DFT results

## NaBeAs (P-6m2, No. 187)
SCAN results
remark: doubtful
electron band mass: 0.39 m_e

## Pd3CuNi2In6 (R-3, No. 148)
OFR2 results
theoretical E_gap: 0.00 eV